First-principles data

CoCr(BO$_{3}$)$_{2}$ (space group R$\bar{3}$), temperature: 300 | Boltzmann equation in r2SCAN+U (remark: without scattering by spins) | mean phonon thermal conductivity κ$_{ph}$ at 300 K calculated using r2SCAN with a Hubbard U correction: 47.4 W/mK | minimum over directions of the lattice thermal conductivity κ$_{l}$ at 300 K from Boltzmann transport using r2SCAN with a Hubbard U correction: 42.71 W/mK | ratio of κ$_{ph}$ along the most conductive direction to that along the least conductive (300 K, Boltzmann equation, r²SCAN+U): 1.16
Sr$_{2}$CaP$_{2}$ (space group Cmc2$_{1}$) | r2SCAN+rVV10 | mean atomic volume: 30 A^3/atom
gold dioxide (space group P4$_{2}$/mnm) | r²SCAN | mean atomic volume: 12 A^3/atom
Mg$_{2}$Zr$_{3}$N$_{5}$ (space group I4/mmm) | r2SCAN+rVV10 | width of the transparency window above the lowest plasmon: 0.50 eV | hyperbolic bandwidth: 0.51 eV | CIELAB chroma: 14 | CIE L*: 44 | CIELAB a*: -7 | CIE 1976 colour parameter b*: -13
BaNd$_{2}$PdO$_{5}$ (space group P4/mbm) | r²SCAN | lattice thermal conductivity along the most conductive direction at 300 K (BTE, r2SCAN): 3.22 W/mK
LiInSi (space group F$\bar{4}$3m) | r2SCAN+rVV10 | ρ: 4.15 g/cm3 | decomposition energy ΔE$_{d}$ (compound minus competing phases): 38 meV/atom | cohesive energy: 3.23 eV/atom
InSn3GeTe5 (space group Cm) | r2SCAN+rVV10 | mean atomic volume: 30 A^3/atom
CuCdGe$_{3}$As$_{5}$ (space group P1) | r2SCAN+rVV10 | ΔE$_{f}$: -0.1 eV/atom
PdPtHg$_{2}$ (space group I4/mmm) | r²SCAN | r2SCAN electron-phonon resistivity at 300 K in the lowest-resistivity direction: 2.60 μΩ-cm | resistivity anisotropy ρ$_{max}$/ρ$_{min}$ (r2SCAN): 2.34 | phonon-limited electrical resistivity at 77 K from the Ziman formula: 0.91 μΩ-cm | r2SCAN relative temperature coefficient of the electron-phonon resistivity, d(ln ρ)/dT, at 300 K: 0.342 % per K | r2SCAN Drude scattering time τ at 300 K: 25.3 fs | Drude plasma frequency calculated with r2SCAN: 6.77 eV
NiTeS (space group Pnma) | r²SCAN | ρ: 6.58 g/cm3 | decomposition energy ΔE$_{d}$ (compound minus competing phases): 70 meV/atom | cohesive energy: 3.56 eV/atom | DOS at the Fermi level: 0.51 per eV per atom
TiFeIrAl (space group F-43m), (210) surface, no spin | r²SCAN | E$_{surf}$: 3.2 J m-2
Li$_{5}$BaYCdBiSb$_{3}$ (space group P3m1), (01$\bar{1}$3) facet | r²SCAN | E$_{surf}$: 0.5 J m-2
Sc$_{6}$C$_{2}$O$_{2}$N (space group C2/m) | GGA-PBEsol | electron-phonon resistivity at 300 K: 19 μΩ-cm
lead(II) sulfide (space group Cmcm), (010) facet | r2SCAN+rVV10 | E$_{surf}$: 0.2 J m-2
Si$_{3}$(BO$_{3}$)$_{4}$ (space group I$\bar{4}$3d) | HSE | mean atomic volume: 14 A^3/atom
K$_{2}$MgGeO$_{4}$ (space group Pca2$_{1}$) | HSE | theoretical band gap: 5.5 eV